## B20 AuBe, (001)-oriented surface, 7.0 Å slab
GGA-PBEsol results
mean density of states in a window of roughly ±0.2 eV centred on E_F: 0.310 states/eV per atom

## tetragonal RuCuAl₄ (space group #129), (100)-oriented surface, 10.3 Å slab
r²SCAN+SOC results
mean density of states in a window of roughly ±0.2 eV centred on E_F: 0.426 states/eV per atom

## tetragonal VIr₃ (space group #139), (100)-oriented surface, 9.5 Å slab
optB88-vdW results
mean density of states in a window of roughly ±0.2 eV centred on E_F: 1.061 states/eV per atom

## ordered PtGe₀.₅Si₀.₅, film, in (100) orientation,, thickness ≈ 10 Å, indexed as {110} in the underlying tetragonal cell, Pb substituted for the outermost Ge
r²SCAN+rVV10 results
mean density of states in a window of roughly ±0.2 eV centred on E_F: 0.256 states/eV per atom

## hexagonal ScHf₃ (space group #194), (0001)-oriented surface, 5.0 Å slab
PW91 results
mean density of states in a window of roughly ±0.2 eV centred on E_F: 1.740 states/eV per atom

## TiSi2-type TiGe₂, (001)-oriented surface, 6.6 Å slab
GGA-PBE results
mean density of states in a window of roughly ±0.2 eV centred on E_F: 1.081 states/eV per atom

## TiPdSi2 (space group Pmn21), (100) surface, 7.8 Å film
GGA-PBE results
mean density of states in a window of roughly ±0.2 eV centred on E_F: 0.544 states/eV per atom

## vulcanite (CuTe), 2D form, 2 ML
PBE+D3(BJ) results
mean density of states in a window of roughly ±0.2 eV centred on E_F: 0.342 states/eV per atom

## Pd (space group Fm-3m), (111) surface, 6.7 Å film
GGA-PBEsol results
mean density of states in a window of roughly ±0.2 eV centred on E_F: 2.439 states/eV per atom

## tetragonal PdPb₂ (space group #140), (101)-oriented surface, 4.4 Å slab
r2SCAN meta-GGA results
mean density of states in a window of roughly ±0.2 eV centred on E_F: 0.431 states/eV per atom

## hexagonal diamond Sn (space group #194)
r²SCAN+D3(BJ) results
remark: doubtful
mean density of states in a window of roughly ±0.2 eV centred on E_F: 0.029 states/eV per atom

## hexagonal ThCd₂ (space group #191), (112̄0)-oriented surface, 15.1 Å slab
r2SCAN meta-GGA results
remark: doubtful
mean density of states in a window of roughly ±0.2 eV centred on E_F: 0.938 states/eV per atom

## monoclinic HfTiGeSi₃ (space group #5), (100)-oriented surface, 8.7 Å slab
GGA-PBE results
remark: doubtful
mean density of states in a window of roughly ±0.2 eV centred on E_F: 0.491 states/eV per atom

## orthorhombic FeB₄ (space group #58), (010)-oriented surface, 7.9 Å slab
r2SCAN meta-GGA results
remark: doubtful
mean density of states in a window of roughly ±0.2 eV centred on E_F: 0.334 states/eV per atom

## orthorhombic Ta₂NbP₃ (space group #38), (010)-oriented surface, 8.2 Å slab
r2SCAN meta-GGA results
remark: doubtful: the cell's symmetry or starting geometry may have kept it from a lower structure
mean density of states in a window of roughly ±0.2 eV centred on E_F: 0.417 states/eV per atom

## trigonal CdGeI₆ (space group #149), 2D form, 4 ML
PBE+D3(BJ) results
remark: doubtful
mean density of states in a window of roughly ±0.2 eV centred on E_F: 0.400 states/eV per atom